| Formula | Symmetry | Theory | Remark | E_mix (ref. ZnSe and ZnO, both F-43m) [meV per atom] |
|---|---|---|---|---|
| Zn2SeO | P-4m2 | PET-MAD-S 1.6 (machine-learned potential) | doubtful: the cell and its end members may not have kept one structure | 184.7 |